First-principles data

r2SCAN+rVV10 predicts that alpha-TcCl3 has an elastic constant C11 of 38.5 GPa, an elastic constant C12 of 18.6 GPa, an elastic constant C13 of 11.7 GPa, an elastic constant C33 of 11.7 GPa, an elastic constant C44 of 11.4 GPa and an elastic constant C14 of -4.1 GPa.
r2SCAN+rVV10 predicts that C32H32N2O2 [P-1] has an elastic constant C45 of 2.9 GPa, an elastic constant C46 of -6.7 GPa and an elastic constant C56 of -1.5 GPa.
r²SCAN predicts that AgMg2WO6 [P2_1/c] has an elastic constant C46 of -6.7 GPa.
r²SCAN predicts that L21 ScPd2In has an elastic constant C11 of 165 GPa, an elastic constant C12 of 116 GPa and an elastic constant C44 of 65.8 GPa.
r²SCAN predicts that Y4CO3 [P2/c] has an elastic constant C11 of 276 GPa, an elastic constant C12 of 82.6 GPa, an elastic constant C13 of 91.5 GPa, an elastic constant C22 of 273 GPa, an elastic constant C23 of 85.1 GPa and an elastic constant C33 of 276 GPa.
r2SCAN+rVV10 predicts that C20H16N2O8 [P-1] has an elastic constant C24 of 0.1 GPa, an elastic constant C25 of -2.1 GPa, an elastic constant C26 of -3.9 GPa, an elastic constant C34 of 1.2 GPa, an elastic constant C35 of 6.2 GPa and an elastic constant C36 of 0.2 GPa.
r²SCAN predicts that AgAu4Zn2Si [R-3m] has an elastic constant C11 of 161 GPa, an elastic constant C12 of 121 GPa, an elastic constant C13 of 92.7 GPa, an elastic constant C33 of 99.4 GPa, an elastic constant C44 of 7.5 GPa and an elastic constant C14 of 3.5 GPa.
r²SCAN predicts that Ba2SrO3 [Fddd] has an elastic constant C11 of 135 GPa, an elastic constant C12 of 48.5 GPa, an elastic constant C13 of 55.3 GPa, an elastic constant C22 of 144 GPa, an elastic constant C23 of 48.0 GPa and an elastic constant C33 of 134 GPa.
r2SCAN+U predicts that Sr4LaMn5O15 [C2/m] has an elastic constant C11 of 350 GPa, an elastic constant C12 of 106 GPa, an elastic constant C13 of 104 GPa, an elastic constant C22 of 340 GPa, an elastic constant C23 of 93.8 GPa and an elastic constant C33 of 346 GPa.
r2SCAN+U predicts that Sr6AlMo3O14 [C2] has an elastic constant C11 of 239 GPa, an elastic constant C12 of 104 GPa, an elastic constant C13 of 88.9 GPa, an elastic constant C22 of 254 GPa, an elastic constant C23 of 102 GPa and an elastic constant C33 of 242 GPa.
r²SCAN predicts that Pd7AgP2 [I4/mmm] has an elastic constant C11 of 217 GPa, an elastic constant C12 of 157 GPa, an elastic constant C13 of 123 GPa, an elastic constant C33 of 237 GPa, an elastic constant C44 of 38.6 GPa and an elastic constant C66 of 61.7 GPa.
r²SCAN predicts that Sr2Ge3 [Cmcm] (remark: elastically unstable) has an elastic constant C11 of 80.0 GPa, an elastic constant C12 of 21.2 GPa, an elastic constant C13 of 29.2 GPa, an elastic constant C22 of 54.5 GPa, an elastic constant C23 of 35.8 GPa and an elastic constant C33 of 81.7 GPa.
r2SCAN+U predicts that inverse spinel NiMn2O4 [Imma] has an elastic constant C11 of 290 GPa, an elastic constant C12 of 107 GPa, an elastic constant C13 of 140 GPa, an elastic constant C22 of 247 GPa, an elastic constant C23 of 161 GPa and an elastic constant C33 of 225 GPa.
r²SCAN gives CaZr4N5 [Immm] an elastic constant C11 of 440 GPa, an elastic constant C12 of 107 GPa, an elastic constant C13 of 152 GPa, an elastic constant C22 of 478 GPa, an elastic constant C23 of 98.9 GPa and an elastic constant C33 of 434 GPa.
r²SCAN gives Y3ScS6 [P2_1/m] an elastic constant C46 of 3.8 GPa.
r²SCAN predicts that SrIrGe3 [I4mm] has an elastic constant C11 of 160 GPa, an elastic constant C12 of 52.2 GPa, an elastic constant C13 of 65.6 GPa, an elastic constant C33 of 167 GPa, an elastic constant C44 of 43.1 GPa and an elastic constant C66 of 43.4 GPa.